Benchmark for BaTm2S4 (Pnma)

Density. Calculations give 5.75 g/cm³ with HSE06, 5.74 g/cm³ with r2SCAN and 5.82 g/cm³ with r2SCAN+rVV10. Experiment gives 5.75 g/cm³ (CaFe2O4 type, X-ray density).